Calculated properties

hydrogen interstitial near the interface between orthorhombic Hf0.5Zr0.5O2(100) and amorphous SiO2, 4.0 Å into the orthorhombic Hf0.5Zr0.5O2 from interface 2, bonded to 1 O at charge +1, bonded to 2 Hf + 1 Zr at charge -1; HSE06 hybrid DFT (remark: one site in one model; a metastable level; the H stays a proton, with its electrons on the stack's own atoms; this method missed its lab check; includes rebonding); vertical level above valence band of orthorhombic Hf0.5Zr0.5O2 (charge -1 to 0) 0.73 eV; relaxation energy after the vertical transition from charge -1 to 0 2.22 eV; 1D configuration coordinate offset ΔQ, charge states 0/-1 7.8 amu^½ Å